| Compound | Symmetry | System | Theory | Remark | Total magnetic moment per atom [μB per atom] |
|---|---|---|---|---|---|
| Co3PtNi2 | - | (100) film, about 11 Å thick (on the ordered crystal's own axes), with Pd for the outermost Ni | HISS | - | 1.31 |
| (112̄0) RuCoNi₂ surface | P6̄m2 | 3.8 Å film | PBEsol | - | 0.83 |
| IrCoAl2 | P4/mmm | (110) surface, 6.2 Å film | HSE06 | - | 0.32 |
| HfFe₄Ge₂ | P4₂/mnm | - | PBEsol | - | 0.52 |
| CuC₄N₂H₄Cl₂ | C2/m | free-standing 2D crystal, 1 layer | rVV10 | - | 0.08 |
| (110) Ni₅Ge surface | Cmme | 4.0 Å film | HSEsol | - | 0.69 |
| SrVZnF6 | P312 | (11-20) surface, 5.4 Å film | vdW-DF-cx | - | 0.33 |
| MgIrCoAl | F-43m | (110) surface, 16.8 Å film | HSE06 | - | 0.34 |
| (110) thortveitite-type Mn₂As₂O₇ surface | - | 15.7 Å film | HSE12 | not the ground state | 0.91 |
| CrNi5 | P4/mmm | (110) surface, 3.5 Å film | PBEsol | - | 0.47 |
| PuIn | P4/mmm | - | BLYP | - | 2.79 |
| (101̄0) Ti₂Cu₃Al surface | P6₃/mmc | 12.8 Å film | PBEsol | - | 0.42 |
| (010) Tb₂Mo₃Si₄ surface | P2₁/c | 6.8 Å film | PBEsol | - | 1.34 |
| U2O2Cl5 | Cmmm | - | PBEsol+U | - | 0.33 |
| (001) MnO₂ surface | Fd3̄m | 6.0 Å film | PBEsol | not the ground state | 0.99 |
| (311) fluorite NpO₂ surface | - | 8.0 Å film | r²SCAN | doubtful: the cell isn't fully relaxed | 1.00 |
| NbCr₂Se₅S | Cm | - | HSE06 | - | 0.60 |
| TaCrP | P6̄2m | - | r²SCAN | - | 0.00 |
| (110) CoAgCu surface | C2/m | 10.1 Å film | HSE06 | doubtful: the cells may be in different spin or electronic states, so their differences needn't come from the stated change | 0.67 |
| Li₃Ce₂C₄O₁₂F | P6₃/mmc | - | PBEsol+SOC | doubtful: the run may have ended in a false, metastable or unconverged electronic or spin state | 0.09 |
| (100) BaLaNiRuO₆ surface | I4̄ | 5.5 Å film | r2SCAN+rVV10 | doubtful: the run may have ended in a false, metastable or unconverged electronic or spin state | 0.30 |
| Fe₂Ga₃ | P3̄m1 | - | HSE06 | - | 0.96 |
| Pt2Ni2Cu3Ru | I4mm | - | PBEsol | - | 0.11 |
| LuSc₅IrO₁₂ | P1 | - | PBEsol | - | 0.16 |
| (110) ZrMnRh₂ surface | Fm3̄m | 4.4 Å film | PBEsol | - | 1.08 |
| (110) CoCr₂Se₄ surface | C2/m | 10.2 Å film | HSE06 | - | 1.00 |
| (101) Zr₂TiGa₂ surface | P4/mbm | 8.3 Å film | r²SCAN | - | 0.39 |
| (110) V₂Cr₂GaSe₈ surface | Imm2 | 15.1 Å film | vdW-DF-C09 | - | 0.68 |
| Pd₈Au₃ | - | (100)-oriented film, about 8 Å thick ({510} on the underlying cubic axes), with Ni for the outermost Pd | HSEsol | - | 0.28 |
| TiCo₂P₂ | I4/mmm | - | optPBE-vdW | - | 0.20 |
| MnSbTe | P3m1 | free-standing 2D crystal, 2 layers | HISS | - | 0.99 |
| MnSnSe4 | P2/m | sheet, 1 layer | LDA | - | 0.48 |